crystal	symmetry	functional	remark	result
LaRhPt	Imma	DFT-r2SCAN	-	density of states within about 0.2 eV of the Fermi level 0.636 states/eV per atom; Drude plasma energy (mean over directions) 3.919 eV; resistivity times mean free path, ρλ (mean over directions) 13.55 10⁻¹⁶ Ω m²
HfPt2Ga	P63/mmc	r2SCAN+SOC	-	volume 16.9 Å³ per atom
Cd2Mg2SSe3	#156	MS2	-	calculated band gap 1.69 eV
YPt6Sb (yttrium platinum antimonide)	#123	MACE-MPA-0 (machine-learned potential)	-	formation energy -0.59 eV per atom
CaAl2Te2Se2	#30	DFT-PBEsol	without LO-TO splitting	highest zone-center phonon 403 cm⁻¹
Cs2RbKI4 (cesium rubidium potassium iodide)	#65	r2SCAN+D4	-	mean electronic relative permittivity 2.669; long-wavelength refractive index (mean over directions) 1.634
LaAu2Si2 (lanthanum gold silicide)	#139	DFT-HSE06	-	calculated band gap 0.00 eV
Al3Ga2As5	Imm2	TM	-	formation energy -0.36 eV per atom